First-principles data

V_O–N complex near the a-HfO2/a-SiO2 interface, in the amorphous SiO2, 0.8 Å away from interface 1 by HISS (remark: one site in one model; shallow levels aren't counted) -> stable charge with the Fermi level at the VBM of amorphous HfO2 1 e, stable charge with the Fermi level at the CBM of amorphous HfO2 -1 e
an O vacancy near the interface of amorphous HfO2 on amorphous Al2O3, 0.1 Å into the amorphous Al2O3 from interface 1, at a site bonded to 1 Al + 2 Hf by TASK (remark: one site in one model; shallow levels aren't counted; the defect moves or rebonds away from this site; a lower structure may be missing) -> stable charge with the Fermi level at the VBM of amorphous HfO2 2 e, stable charge with the Fermi level at the CBM of amorphous HfO2 -2 e